First-principles data

formula	symmetry	case	theory	remark	isotropic ⁶⁷Zn hyperfine coupling a [MHz]	axial ⁶⁷Zn hyperfine coupling b (A∥ = a + 2b) [MHz]
wurtzite ZnO	P63mc	vacancy of O next to a vacancy of Zn, charge +2, spin 1, about Cs symmetry, nucleus: Zn with 4 O at 1.94 to 2.01 Å, 2.01 Å from the atom with the most spin, mean of 2 alike, the higher in isotropic coupling's size of 2 such	PBEsol on HSE06 geometries	the isotropic part lacks core polarization	-7.42	1.10
IGZO	P2/m	nearest-neighbor Sn_{In}–Zn_{Ga} pair, Ga and Zn ordered in rows, charge +1, spin 1/2, on the In site with 6 O at a mean 2.19 Å, about Cs symmetry, nucleus: Zn with 5 O at 1.96 to 2.19 Å, 2.07 Å from the atom with the most spin, mean of 2 alike	HSE06	the isotropic part lacks core polarization	-11.5	-0.58